First-principles data

Mo2S5Se3V2 [P1], Sb atom occupying a Mo lattice site (next to 3 S and 3 Se), site fraction 1/4 by PBEsol+DMFT => largest paramagnetic-state d-shell local moment at long times 0.351 μB, largest instantaneous d-shell magnetic moment 1.847 μB
Mn2Fe3Ni3 [P4mm] by DFT-PBEsol (remark: doubtful: the cells may be in different spin or electronic states, so their differences needn't come from the stated change) => net spin moment 0.16 Bohr magnetons per atom